Q: What does DFT-PBEsol give for KNa<sub>7</sub>O<sub>4</sub> (Imm2)?
A: The mixing energy relative to K<sub>2</sub>O and Na<sub>2</sub>O in the P42/mnm structure is 14.03 meV per atom.

Task: estimate the DFT-r2SCAN result for the (010) facet of Mo<sub>6</sub>NbV<sub>2</sub>W<sub>3</sub> (Cmmm) (t<sub>film</sub> = 14.0 Å).
Answer: E<sub>surf</sub> 3.74 J m-2

Task: estimate the DFT-r2SCAN result for a neutral Zn-on-Cu antisite (Zn<sub>Cu</sub>) (site 3 of 3) in AgCu<sub>3</sub>Zn<sub>4</sub> (P4/mmm) (supercell of 32 atoms).
Answer: electronic density of states near the Fermi level (within about 0.4 eV) 0.243 states/eV per atom

Q: What does GAM give for Al<sub>5</sub>In (P4/mmm)?
A: The lowest zone-center optical phonon frequency (negative if imaginary) is 86.78 cm⁻¹.